Computed values

a shorted capacitor of polar (Pca21) ZrO2 (001) between Ti-ended TiN(111) electrodes, 8 cation planes thick, rock-salt TiN strained to fit the film, abrupt single-domain model, polarization counted from cubic fluorite, with 1/2 O added and 1/2 H added for each outermost cation at its top interface, polarized toward the top interface by PBEsol with a finer k-mesh on r²SCAN+rVV10 geometries (remark: not checked against measurements; includes any change in the interface's reconstruction) -> energy change from the stoichiometric interface (relative to O2 and H2 at 0 K, uncorrected) -6.01 eV per OH added